First-principles data

According to DFT (PBEsol), the neutral Si self-interstitial in sinoite (disilicon dinitride oxide) (supercell size: 30 atoms) has a largest shift of a host atom of 0.594 Å.

At the DFT (r2SCAN) level, a neutral interstitial O atom in ThGeSe [I4/mmm, #139] (supercell size: 30 atoms) shows a largest shift of a host atom of 0.686 Å.

According to DFT (PBEsol), a neutral La interstitial in LaAsTe [Pnma] (24-atom cell) has a largest shift of a host atom of 1.883 Å.

According to DFT (PBEsol), a neutral interstitial H atom in Ge₃Si₃N₈ [P3, #143] (supercell size: 28 atoms) has a largest shift of a host atom of 0.364 Å.

According to DFT (PBE), the neutral N self-interstitial in hafnium zirconium nitride (HfZr₂N₃) [P-3m1, #164] (supercell size: 24 atoms) has a largest shift of a host atom of 0.323 Å.

At the DFT (r2SCAN) level, a neutral interstitial O atom in titanium tungsten silicide (Ti₃WSi₈) [C2, #5] (supercell size: 36 atoms) shows a largest shift of a host atom of 0.330 Å.

According to DFT (PBE), a neutral interstitial H atom in indium(III) arsenide [P3m1, #156] (supercell size: 36 atoms) has a largest shift of a host atom of 0.657 Å.

At the DFT (PBEsol) level, the neutral N self-interstitial in Hf₂Ti₃CN₄ [R3m, #160] (supercell size: 40 atoms) shows a largest shift of a host atom of 0.473 Å.